Computed values

The reaction O-Hf(C5H5)(NMe2)2* + O3 → O-Hf(NMe2)2(C5H5O3)* (oxidant's insertion; following O-H* + HfCp(NMe2)3 → O-Hf(C5H5)(NMe2)2* + HNMe2; the grafted Hf is bonded to one O of the surface) on α-cristobalite SiO2(101) with 4.9 single Si-OH groups per nm² (in-plane supercell area 1.63 nm²) was studied in transition-state theory on RPBE//r²SCAN+rVV10 (remark: not checked against measurements; a lower path may exist; a spin crossing wasn't calculated; an electron probably moves on adsorption; its electronic state is in doubt; one determinant describes ozone poorly; the surface has already gained unpaired spins), where its log10 of the surface reaction rate constant in s⁻¹, starting from the adsorbed state, at 100 °C equals 2.3, its log10 of the surface reaction rate constant in s⁻¹, starting from the adsorbed state, at 200 °C equals 4.2, its log10 of the surface reaction rate constant in s⁻¹, starting from the adsorbed state, at 300 °C equals 5.5 and its log10 of the surface reaction rate constant in s⁻¹, starting from the adsorbed state, at 400 °C equals 6.4.
Within transition-state theory on rev-vdW-DF2//r²SCAN+rVV10, the reaction SiH2CH3* → SiH* + CH4(g) (elimination from an adsorbed fragment; the group's CH3 leaves with one of its own H atoms) at the two atoms of one dimer (Ge-SiH2CH3 and Ge-H) on otherwise H-covered Si(001)-2×1 (2.36 nm² cell) (remark: not checked against measurements) is found to have a log10[k(400 °C)/s⁻¹] of -6.0, a log10[k(600 °C)/s⁻¹] of -1.6, a log10[k(800 °C)/s⁻¹] of 1.2 and a log10[k(1000 °C)/s⁻¹] of 3.1.
The reaction H2Se(g) → SeH* + H* (dissociative adsorption) at the two atoms of one dimer (bare Si and bare Si) on Si(001)-(2×1):Cl surface, apart from the reacting sites (in-plane supercell area 2.36 nm²) was studied in transition-state theory on RPBE//r²SCAN+rVV10 (remark: r2SCAN+rVV10 missed its lab check on barriers), where its log10 of the surface reaction rate constant in s⁻¹, starting from the adsorbed state, at 400 °C equals 12.1, its log10 of the surface reaction rate constant in s⁻¹, starting from the adsorbed state, at 600 °C equals 12.2, its log10 of the surface reaction rate constant in s⁻¹, starting from the adsorbed state, at 800 °C equals 12.3 and its log10 of the surface reaction rate constant in s⁻¹, starting from the adsorbed state, at 1000 °C equals 12.3.